First-principles data

1. Bi$_4$GaTe$_7$ (space group #164): r2SCAN+rVV10, for the best-conducting or the mean polarisation (remark: above a zero of ε1 at 0.19 eV that is too damped to count) lowest plasmon excitation energy (polarization-averaged or polarized along the best-conducting direction) 16.33 eV